Task: estimate the SevenNet-0 (machine-learned potential) result for Co₃Cu (space group R3̄m, No. 166).
Answer: single-crystal elastic constant C44 15.17 GPa and Hill-averaged Poisson ratio 0.391

Q: What does GFN1-xTB (tight binding) give for AlB₅N₆ (space group R32, No. 155) (-1% (0001) biaxial strain)?
A: The cell volume per atom is 10 Å³ per atom.